Calculated properties

Task: estimate the HSE06 result for the Mo-C pair (Mo_In–C_O) in bixbyite In2O3 (space group Ia-3, No. 206) (remark: the host may rearrange around C_O–Mo_In(+8); C_O–Mo_In(+8) may not be converged; a level of C_O–Mo_In may be missing).
Answer: metastable (8+/7+) CTL above the VBM 0.63 eV and metastable (8+/7+) CTL below the CBM 1.97 eV

Q: What does r2SCAN give for the (0 0 1) surface of SrRhPt (space group Imma, No. 74) (top layer a half layer of Rh, then Sr)?
A: The perpendicular relaxation of the outermost rhodium atoms away from the slab's central plane is -0.22 Å.

Task: estimate the r2SCAN result for the F-Sr pair (F_i–Sr_Hf) in baddeleyite-type HfO2 (remark: Sr_Hf–F_i(0) can rearrange into a lower defect; the host may rearrange around Sr_Hf–F_i(0); Sr_Hf–F_i(-1) can rearrange into a lower defect; the host may rearrange around Sr_Hf–F_i(-1); Sr_Hf–F_i can rearrange into a lower defect).
Answer: (0/-) CTL above the VBM 0.10 eV

Task: estimate the r2SCAN+U result for the (0 0 1) surface of NaDyNiWO6 (space group P21, No. 4) (top layer a half layer of Na2O2, then 2 O).
Answer: perpendicular relaxation of the outermost oxygen atoms away from the slab's central plane 0.01 Å and perpendicular relaxation of the outermost sodium atoms away from the slab's central plane -0.20 Å

Q: What does r2SCAN give for the vacancy-C pair (V_Si–C_Si) in 3C-SiC (remark: C_Si–v_Si can rearrange into a lower defect; v_Si can rearrange into a lower defect)?
A: The E_b ((C_Si-V_Si)^{×} from C_Si^{×} + V_Si^{×}, positive = bound) is 0.44 eV and the E_b ((C_Si-V_Si)′ from C_Si^{×} + V_Si′, positive = bound) is 0.32 eV.

Q: What does r2SCAN give for the (1 1 1) surface of half-Heusler YNiBi (top layer Y, then Ni, from the bulk band edges)?
A: The ionization energy is 3.0 eV.

Q: What does r2SCAN give for the (1 0 0) surface of alpha′-Ag3In (top layer a half layer of AgIn, then 2 Ag)?
A: The perpendicular relaxation of the outermost silver atoms away from the slab's central plane is -0.29 Å and the perpendicular relaxation of the outermost indium atoms away from the slab's central plane is -0.20 Å.

Task: estimate the HSE06 result for the Ca-C pair (Ca_Ga–C_N) in wurtzite GaN.
Answer: total magnetisation (charge state +2) 0 μ_B, total magnetisation (charge state -1) 1 μ_B and total magnetisation (charge state -2) 0 μ_B